First-principles data

At the DFT (r2SCAN) level, ScRh₂Ga [#123] shows a Sc-3d N(E_F) per eV per Sc atom of 0.078, a Rh-4d N(E_F) per eV per Rh atom of 0.12, a Ga-4s N(E_F) per eV per Ga atom of 0.041 and a Ga-4p N(E_F) per eV per Ga atom of 0.13. According to r2SCAN+rVV10, Rb₂BaCeS₄ [#74] has a number of 4p electrons per rubidium atom in filled states of 6.0, a DOS-weighted average of E − E_VBM over occupied Rb 4p states of -10.09 eV, a number of 5p electrons per barium atom in filled states of 6.0, a DOS-weighted average of E − E_VBM over occupied Ba 5p states of -11.57 eV, a number of 5d electrons per cerium atom in filled states of 2.1 and a number of 4f electrons per cerium atom in filled states of 1.0.